First-principles data

Task: estimate the r²SCAN + spin-orbit coupling result for valence-band holes in tetragonal SrCaO2 [P4/mmm, no. 123].
Answer: thermopower at 600 K for a doping level of 1e+18 cm⁻³ 829 μV K⁻¹, thermopower at 600 K for a doping level of 1e+19 cm⁻³ 631 μV K⁻¹, thermopower at 600 K for a doping level of 1e+20 cm⁻³ 434 μV K⁻¹ and thermopower at 600 K for a doping level of 1e+21 cm⁻³ 249 μV K⁻¹